{"compound": "Cs2KMoBr3Cl3", "space_group": "Fmm2", "method": "MACE-MPA-0+D3(BJ) (machine-learned potential)", "remark": "doubtful: the cell and its end members may not have kept one structure", "formation energy referenced to the Fm-3m phases of Cs2KMoBr6 and Cs2KMoCl6 [meV per atom]": -0.400}